Calculations on Hacac* → acac* + H* on the Mo(321) surface (Hacac: acetylacetone (enol), acac: acetylacetonate) with non-spin-polarized r²SCAN+rVV10//rev-vdW-DF2 (remark: the same calculation in rev-vdW-DF2 missed its lab check; these minima needn't be the lowest) yield a forward energy barrier measured from the nearest reactant-side minimum along the reaction path of 0.555 eV and a reverse barrier height measured from the first local minimum past the saddle point of 1.671 eV. Calculations on the aqueous cleavage of the Ge-Si bond of Ge(OSiH3)(SiH3)2-SiH3 (a cluster model of SiGe under its native oxide) by OH⁻ (3 further explicit waters, etchant at 1 mol/L, associative path) with ωB97M-V/SMD//B3LYP-D4 (remark: this method missed its lab check) yield a Gibbs free energy of the reactant complex relative to the separated reactants at 25 °C of 31.5 kJ/mol, a free energy of intermediate 1 (adduct) at 25 °C with respect to the separated reactants of 12.6 kJ/mol, a Gibbs free energy change at 25 °C from the separated reactants to the second intermediate, with the bond broken and a new group bonded to the central atom of 84.6 kJ/mol, a free energy of the H-transfer transition state TS3 relative to the isolated reactants at 25 °C of 89.8 kJ/mol and a product-complex free energy at 25 °C, referenced to the free reactants of -8.6 kJ/mol. With ωB97X-D3(BJ), we obtain for gaseous ReO3Cl (name: chlorotrioxorhenium) a Hirshfeld charge q(Re) of 0.87 e, a Hirshfeld charge on each O atom of -0.27 e and a Hirshfeld charge q(Cl) of -0.06 e. Calculations on interstitial Ru in wurtzite gallium nitride [P6_3mc] (total magnetic moment 1 μB for q = +1 and 0 μB for q = 0, metastable configuration at q = 0) with HSE06 (remark: one charge is never the lowest (negative U); one charge would lose its carrier to a band; such values missed their lab check) yield a structural relaxation energy of the q = +1 state from the atomic positions of the q = 0 state of 1.24 eV, an electron–phonon coupling strength (Huang–Rhys factor) in charge state +1, from the geometry of charge state 0 of 58, an effective phonon energy ħΩ in charge state +1, along the +1/0 configuration coordinate of 20 meV, an effective phonon energy ħΩ in charge state 0, along the +1/0 configuration coordinate of 18 meV and a luminescence band width at 0 K for capture of a hole by the defect with charge 0 of 0.37 eV.